DFT results

Formula  Space group  Case  Functional  Average nearest-neighbor distance [Å]  z$_{max}$ − z$_{min}$ of the slab's atomic positions [Å]  Shortest interatomic contact [Å]
orthorhombic PdHfSi (001)  Pnma, #62  3.8 Å slab  r2SCAN  2.465  2.164  2.358
tetragonal Zn$_{2}$ZrHf (110)  P4mm, #99  6.5 Å slab  PBE  2.781  4.331  2.647